Computed values

Crystal & Case & Method & Smallest Nb-Nb separation within the cluster [Å] & Shortest adsorbate–Ag(surface) distance [Å] & Bader charge transfer from the cluster to the support (positive when the cluster loses electrons) [e] & Cluster net spin magnetic moment from Hirshfeld analysis [μ_B] & E$_{adh}$, frozen free-cluster reference (positive = bound) [eV] \\
\hline
2-atom niobium cluster on the (111) surface of silver & most stable isomer lying flat on the surface & r2SCAN+rVV10 & 2.08 & 2.76 & 0.84 & 0.4 & 4.38 \\